| compound | space group | system | functional | remark | result |
|---|---|---|---|---|---|
| cubic gallium antimonide | F-43m, No. 216 | [210] tensile deformation with full transverse and shear relaxation | DFT-r2SCAN | - | stored elastic energy at 15% elongation 128.7 meV per atom; stored elastic energy at 17.5% elongation 166.7 meV per atom; stored elastic energy at 20% elongation 206.3 meV per atom; stored elastic energy at 22.5% elongation 246.4 meV per atom; stored elastic energy at 25% elongation 285.5 meV per atom; stored elastic energy at 27.5% elongation 322.5 meV per atom |
| TiAl | P4/mmm | L10 structure, in uniaxial strain normal to (100), lateral lattice held | DFT-r2SCAN | run without spin, though a magnetic state lies lower at the highest stress; past the first instability in r2SCAN | stored elastic energy at 21% elongation 314.2 meV per atom; stored elastic energy at 24% elongation 388.1 meV per atom; stored elastic energy at 27% elongation 463.1 meV per atom; stored elastic energy at 30% elongation 537.9 meV per atom; stored elastic energy at 33% elongation 611.4 meV per atom |
| cubic aluminum phosphide | F-43m, No. 216 | [100] tensile deformation with full transverse and shear relaxation | DFT-r2SCAN | - | stored elastic energy at 15% elongation 150.8 meV per atom; stored elastic energy at 17.5% elongation 206.6 meV per atom; stored elastic energy at 20% elongation 270.8 meV per atom; stored elastic energy at 22.5% elongation 343.1 meV per atom; stored elastic energy at 25% elongation 422.8 meV per atom; stored elastic energy at 27.5% elongation 509.2 meV per atom |
| CuI | F-43m | in shear on (111) along [-1-12], other stresses relaxed | DFT-r2SCAN | - | elastic strain energy per atom at a shear strain of 21% 51.0 meV per atom; elastic strain energy per atom at a shear strain of 24.5% 70.8 meV per atom; elastic strain energy per atom at a shear strain of 28% 93.5 meV per atom; elastic strain energy per atom at a shear strain of 29.8% 105.7 meV per atom; elastic strain energy per atom at a shear strain of 31.5% 118.1 meV per atom |